Computed values

At the r²SCAN level, a Ga atom (bonded to 4 O; 3.71 Å from the defect) at interstitial H (charge -1; as H on metal; nearest metals Ga at 1.7 Å, Zn at 1.8 Å, Ga at 2.8 Å, Ga at 3.0 Å and Ga at 3.1 Å) in amorphous 1:4:1 indium-gallium-zinc oxide (remark: such values missed their lab check; a learned potential made the glass; usually not the lowest form at this charge) shows a ⁷¹Ga quadrupolar coupling constant C_Q of 12.9 MHz and a ηQ of 0.31.

According to r²SCAN, an K atom dissolved interstitially in amorphous Y2Si2O7 (charge +1, mean over cells' lowest sites) (remark: this method missed its lab check; a learned potential made the glass) has a shortest K–X distance (X = any atom) of 2.51 Å.

At the r2SCAN ΔSCF level, a Zn atom (neighbours O at 1.87, 1.90, 2.02 and 2.23 Å; nearest metal Zn at 2.86 Å; 2.55 Å from the defect) at an O vacancy (charge +2; the missing O was bonded to 1 In and 3 Zn; nearest metals Zn at 1.8 Å, In at 2.5 Å, Zn at 2.5 Å, Zn at 2.6 Å and In at 3.3 Å) in amorphous In-Zn oxide (In:Zn = 1:2) (remark: not checked against measurements; a learned potential made the glass; includes a lasting rearrangement of the glass; without the cell's charged background, about 0.2 eV higher per unit of positive charge) shows a Zn 2p chemical shift in binding energy, referenced to the average of all Zn sites in the defect-free film of 0.37 eV.

At the HSE level, Ag on a lattice site in elemental silicon (charge +1, spin 1, about Cs symmetry, nucleus: Si with 3 Si at 2.33 to 2.35 Å and 1 Ag at 2.49 Å, with the most spin) (remark: the ground state is unsure; the isotropic part lacks core polarization) shows an eigenvalue of A(²⁹Si) closest to zero of -30.4 MHz, a ²⁹Si A-tensor principal component of second-largest magnitude of -31.4 MHz and a ²⁹Si HF tensor principal value Aii (largest in magnitude) of -90.2 MHz.